[r2SCAN+rVV10] GaOCl (Pmmn): volume = 15.9 Å³ per atom